According to DFT-LDA, RuCoIr2Si8 (ruthenium cobalt iridium silicide) [#10] has a ⟨d_NN⟩ (Ir site, 8-fold coordination) of 2.441 Å.